Formula	Space group	Theory	Remark	Net magnetic moment [μB per atom]
U2Zr2C3N	#166	DFT-r2SCAN	the magnetic order is undecided	0.07
lithium bromide	#194	DFT-r2SCAN	-	0.00
CoHfBr5F	#4	r2SCAN+U	-	0.00
Li4Fe6O11	#5	DFT-r2SCAN	-	0.00
RbBaHfTaO6	#129	DFT-r2SCAN	-	0.00
iron dioxide	#61	r2SCAN+U	the magnetic order is undecided	0.00
MnCuAl	#107	DFT-r2SCAN	-	0.00
PtPoO4	#52	r2SCAN+rVV10	-	0.00